Simulation summary

| Crystal | System | Theory | Remark | ¹⁷O isotropic hfcc [MHz] | Smallest-magnitude principal value of the ¹⁷O hyperfine tensor [MHz] | ¹⁷O hyperfine principal value (intermediate in magnitude) [MHz] | Largest-magnitude ¹⁷O A-tensor principal component [MHz] |
|---|---|---|---|---|---|---|---|
| amorphous In-Ga-Zn oxide (In:Ga:Zn = 1:3:2) | O atom (neighbours Ga at 1.80 Å (which has 3 O), Zn at 1.94 Å (4 O), Zn at 2.01 Å (4 O); 1.85 Å from the defect) at an O vacancy (charge +1; the missing O was bonded to 2 Ga and 1 Zn; nearest metals Ga at 1.6 Å, Ga at 1.9 Å, Zn at 2.1 Å, Zn at 3.8 Å and Ga at 3.8 Å) | LAK on r2SCAN geometries | not checked against measurements; a learned potential made the glass; this form is never the stable one in HSE06 | -52.9 | -40.0 | -40.6 | -78.1 |
| amorphous Ga-Zn-O with Ga:Zn = 2:1 | O atom (neighbours Ga at 1.88 Å (which has 4 O), Ga at 1.91 Å (4 O), Ga at 1.93 Å (3 O); 2.57 Å from the defect) at an O vacancy (charge +1; the missing O was bonded to 2 Ga and 1 Zn; nearest metals Zn at 1.9 Å, Ga at 1.9 Å, Ga at 2.5 Å, Ga at 3.1 Å and Ga at 3.2 Å) | HSE06 on r2SCAN geometries | not checked against measurements; a learned potential made the glass; this form is never the stable one in HSE06 | -120 | -107 | -108 | -147 |
| reduced-density amorphous InGaZnO4 (ρ = 5.53 g cm⁻³) | O atom (neighbours Ga at 1.83 Å (which has 4 O), Zn at 1.93 Å (4 O), Zn at 1.95 Å (4 O); H at 2.14 Å; 2.14 Å from the defect) at interstitial H (charge 0; as H on metal; nearest metals Zn at 1.8 Å, In at 2.4 Å, Zn at 2.5 Å, In at 2.9 Å and Ga at 3.2 Å) | LAK on r2SCAN geometries | a learned potential made the glass; this form is never the stable one in HSE06 | -88.0 | -56.0 | -56.0 | -154 |
| amorphous In-Ga-O with In:Ga = 1:5 | O atom (neighbours Ga at 1.85 Å (which has 3 O), Ga at 1.93 Å (5 O), Ga at 2.04 Å (6 O); 3.45 Å from the defect) at interstitial H (charge 0; as a hydroxyl; nearest metals Ga at 2.1 Å, Ga at 2.4 Å, In at 2.7 Å, Ga at 2.7 Å and Ga at 3.3 Å) | LAK on r2SCAN geometries | not checked against measurements; a learned potential made the glass; this form is never the stable one in HSE06 | -52.5 | -40.4 | -41.0 | -76.2 |
| amorphous Ga-Zn oxide (Ga:Zn = 1:1) | O atom (neighbours Ga at 1.84 Å (which has 4 O), Ga at 1.87 Å (3 O), Zn at 1.96 Å (3 O); 3.02 Å from the defect) at an O vacancy holding two H (charge +1; as H2; the missing O was bonded to 2 Ga and 2 Zn; nearest metals Ga at 1.9 Å, Zn at 2.4 Å, Zn at 3.0 Å, Zn at 3.0 Å and Ga at 3.1 Å) | r²SCAN | not checked against measurements; a learned potential made the glass; this form is never the stable one in HSE06 | -157 | -147 | -147 | -177 |
| amorphous In-Ga oxide (In:Ga = 1:1) | O atom (neighbours Ga at 1.87 Å (which has 4 O), In at 2.19 Å (5 O), In at 2.26 Å (4 O), In at 2.65 Å (6 O); 3.09 Å from the defect) at an O vacancy (charge +1; the missing O was bonded to 2 In and 1 Ga; nearest metals Ga at 1.7 Å, In at 1.9 Å, In at 2.7 Å, Ga at 3.1 Å and Ga at 3.3 Å) | HSE06 on r2SCAN geometries | not checked against measurements; a learned potential made the glass; this form is never the stable one in HSE06 | -64.1 | -46.2 | -46.4 | -99.6 |
| amorphous mixed oxide of indium, gallium and zinc in the atomic proportions 2:3:1 | O atom (neighbours Ga at 1.85 Å (which has 5 O), Zn at 2.01 Å (5 O), In at 2.20 Å (5 O), In at 2.26 Å (6 O); 2.84 Å from the defect) at an O vacancy (charge +1; the missing O was bonded to 2 In and 2 Ga; nearest metals Ga at 1.9 Å, In at 2.0 Å, In at 2.6 Å, Ga at 2.7 Å and Zn at 3.0 Å) | HSE06 on r2SCAN geometries | not checked against measurements; a learned potential made the glass; this form is never the stable one in HSE06 | -45.6 | -34.5 | -34.6 | -67.7 |
| amorphous mixed oxide of indium, gallium and zinc in the atomic proportions 2:1:1 | O atom (neighbours In at 2.09 Å (which has 5 O), Ga at 2.11 Å (5 O), In at 2.28 Å (5 O), In at 2.31 Å (6 O); 2.58 Å from the defect) at an O vacancy (charge +1; the missing O was bonded to 3 In and 1 Ga; nearest metals In at 1.9 Å, In at 2.0 Å, Ga at 2.4 Å, In at 2.8 Å and Zn at 3.3 Å) | r²SCAN | not checked against measurements; a learned potential made the glass; it may ionize in a larger cell; this form is never the stable one in HSE06 | -68.4 | -59.7 | -59.9 | -85.5 |
| amorphous mixed oxide of indium, gallium and zinc in the atomic proportions 3:2:1 | O atom (neighbours In at 2.05 Å (which has 5 O), In at 2.15 Å (5 O), In at 2.16 Å (6 O); 3.01 Å from the defect) at an O vacancy (charge +1; the missing O was bonded to 2 In and 1 Ga; nearest metals In at 1.8 Å, In at 2.1 Å, Ga at 2.3 Å, In at 3.0 Å and Ga at 3.4 Å) | LAK on r2SCAN geometries | not checked against measurements; a learned potential made the glass; it may ionize in a larger cell; this form is never the stable one in HSE06 | -52.9 | -46.5 | -46.7 | -65.4 |
| amorphous mixed oxide of indium, gallium and zinc in the atomic proportions 2:1:2 | O atom (neighbours Ga at 2.01 Å (which has 5 O), In at 2.09 Å (3 O), In at 2.23 Å (6 O), In at 2.49 Å (6 O); 3.33 Å from the defect) at an O vacancy holding one H (charge 0; as H on metal; the missing O was bonded to 2 In and 1 Ga; nearest metals Ga at 1.6 Å, In at 1.8 Å, In at 3.2 Å, Ga at 3.2 Å and Zn at 3.5 Å) | LAK on r2SCAN geometries | not checked against measurements; a learned potential made the glass; this form is never the stable one in HSE06 | -35.1 | -25.6 | -25.8 | -53.8 |
| amorphous mixed oxide of indium, gallium and zinc in the atomic proportions 1:3:6 | O atom (neighbours Ga at 1.86 Å (which has 3 O), Zn at 1.89 Å (4 O), In at 2.11 Å (5 O); 2.93 Å from the defect) at an O vacancy (charge +1; the missing O was bonded to 1 Ga and 3 Zn; nearest metals Ga at 1.7 Å, Zn at 2.1 Å, Zn at 2.4 Å, Zn at 2.7 Å and Zn at 3.3 Å) | LAK on r2SCAN geometries | not checked against measurements; a learned potential made the glass; this form is never the stable one in HSE06 | -67.8 | -60.5 | -60.7 | -82.3 |
| amorphous mixed oxide of indium, gallium and zinc in the atomic proportions 1:1:4 | O atom (neighbours Ga at 1.89 Å (which has 5 O), Zn at 2.04 Å (4 O), Ga at 2.08 Å (5 O), In at 2.25 Å (5 O); H at 2.21 Å; 2.21 Å from the defect) at interstitial H (charge 0; as H on metal; nearest metals Zn at 1.8 Å, Zn at 2.1 Å, Ga at 2.4 Å, Zn at 2.4 Å and Zn at 2.9 Å) | LAK on r2SCAN geometries | a learned potential made the glass; this form is never the stable one in HSE06 | -35.2 | -16.5 | -16.7 | -72.3 |
| amorphous Ga-Zn-O with Ga:Zn = 1:2 | O atom (neighbours Ga at 1.86 Å (which has 3 O), Zn at 1.92 Å (4 O), Zn at 2.01 Å (5 O), Zn at 2.07 Å (4 O); 2.94 Å from the defect) at an O vacancy (charge +1; the missing O was bonded to 1 Ga and 2 Zn; nearest metals Ga at 1.9 Å, Zn at 2.2 Å, Zn at 2.3 Å, Zn at 3.3 Å and Zn at 3.4 Å) | LAK on r2SCAN geometries | not checked against measurements; a learned potential made the glass; this form is never the stable one in HSE06 | -53.5 | -44.7 | -45.0 | -70.7 |
| amorphous mixed oxide of indium, gallium and zinc in the atomic proportions 1:1:2 | O atom (neighbours Zn at 1.97 Å (which has 4 O), Zn at 2.06 Å (4 O), In at 2.16 Å (6 O), In at 2.26 Å (6 O); 3.02 Å from the defect) at an O vacancy (charge +1; the missing O was bonded to 2 In and 2 Zn; nearest metals Zn at 1.7 Å, In at 2.3 Å, In at 2.8 Å, Zn at 3.1 Å and Ga at 3.1 Å) | LAK on r2SCAN geometries | not checked against measurements; a learned potential made the glass; it may ionize in a larger cell; this form is never the stable one in HSE06 | -70.3 | -61.7 | -62.1 | -87.3 |
| amorphous mixed oxide of indium, gallium and zinc in the atomic proportions 10:1:1 | O atom (neighbours Ga at 1.91 Å (which has 3 O), Zn at 2.00 Å (5 O), In at 2.17 Å (5 O), In at 2.33 Å (5 O); 3.26 Å from the defect) at an O vacancy (charge +1; the missing O was bonded to 2 In and 1 Ga; nearest metals Ga at 2.0 Å, In at 2.3 Å, In at 2.7 Å, Zn at 3.6 Å and Ga at 3.8 Å) | r²SCAN | not checked against measurements; a learned potential made the glass; this form is never the stable one in HSE06 | -47.3 | -41.4 | -41.6 | -58.9 |
| amorphous In-Ga-Zn oxide (In:Ga:Zn = 4:2:3) | O atom (neighbours Ga at 1.83 Å (which has 3 O), In at 2.11 Å (6 O), In at 2.14 Å (4 O); 2.7 Å from the defect) at an O vacancy holding one H (charge 0; as H on metal; the missing O was bonded to 1 In, 1 Ga and 2 Zn; nearest metals In at 1.7 Å, In at 2.2 Å, In at 2.3 Å, Zn at 2.9 Å and Ga at 3.4 Å) | r²SCAN | not checked against measurements; a learned potential made the glass; this form is never the stable one in HSE06 | -33.4 | -26.1 | -26.2 | -48.0 |